{"formula": "Cl/4H-SiC(11-20) at 7.5 Cl per nm², starting from the bare surface", "case": "reaction HCl(g) → Cl(surface) + 1/2 H2(g), 1.07 nm² supercell", "xc": "RPBE//r²SCAN+rVV10", "remark": "r2SCAN+rVV10 missed its lab check on metals", "mean reaction energy (from zero up to this coverage) [eV]": -0.78}
{"formula": "bare monoclinic HfO2(001)", "case": "N atom (bonded to 2 C and Si, and to Hf of the surface) of intact adsorbed SiMe2(NMe2)2, coverage 0.95 per nm²", "xc": "r²SCAN ΔSCF on r²SCAN+rVV10 geometries", "remark": "not checked against measurements; the surface is metastable, as it has a lower form; a bond of the surface opens", "core-level N 1s binding-energy shift (relative to N bonded to 2 C and Si in gaseous SiMe2(NMe2)2) [eV]": 1.33, "initial-state part of the N 1s shift (relative to N bonded to 2 C and Si in gaseous SiMe2(NMe2)2) [eV]": 2.70, "final-state (screening) part of the N 1s shift (relative to N bonded to 2 C and Si in gaseous SiMe2(NMe2)2) [eV]": -1.37}
{"formula": "AlN in the flat-layer P6_3/mmc-type hexagonal structure (planarity imposed), with Ga on 4.17% and Gd on 4.17% of cation sites", "case": "zero stress, one Al44Ga2Gd2N48 special quasirandom structure (SQS)", "xc": "PBEsol", "remark": "not checked against measurements", "lattice constant a [Å]": 3.335, "lattice constant c [Å]": 4.220}
{"formula": "InP", "sg": "#216", "case": "S on P's site at the In core of the perfect 60° dislocation, Burgers vector 1/2⟨110⟩, line along ⟨110⟩, glide plane (111), core structure: glide set, with a 5/7 ring and a single period, one defect per 16.7 Å of line", "xc": "r2SCAN", "remark": "this method missed its lab check in Si; includes the potential of a charged line, which depends on the cell", "binding energy to the dislocation (positive if they attract, charge +1) [eV]": 0.19}